Simulation summary

Ta6W4Al5 in Cmmm, #65 by DFT (PBE) → density 13.17 g/cm³, energy above competing phases 38 meV/atom, cohesive energy 6.81 eV/atom, states at Fermi level 0.63 per eV per atom
MgV4O5 in I4/m, #87 by r2SCAN meta-GGA → density 5.25 g/cm³, energy above competing phases 34 meV/atom, cohesive energy 5.82 eV/atom
ordered TeI0.5Br0.5 in C2/m, #12 by r2SCAN+D4 → density 5.11 g/cm³, energy above competing phases 9 meV/atom
Li2Mn3V2Cl12 in P312, #149 by DFT (PBE) → density 2.96 g/cm³, cohesive energy 3.49 eV/atom
LaRu3Si2 in P6/mmm by DFT (PBEsol) → density 8.45 g/cm³, states at Fermi level 0.94 per eV per atom
Ca2Mn2SbAs3 in Imm2, #44 by r2SCAN+rVV10 → density 5.07 g/cm³, energy above competing phases 21 meV/atom, cohesive energy 3.79 eV/atom
Ta2CBr2 in R-3m, #166 by r2SCAN+rVV10 → density 10.21 g/cm³, energy above competing phases 246 meV/atom, cohesive energy 6.12 eV/atom, states at Fermi level 0.48 per eV per atom
CuMnVO4 in Cmcm, #63 by r2SCAN+U → density 4.79 g/cm³, energy above competing phases 23 meV/atom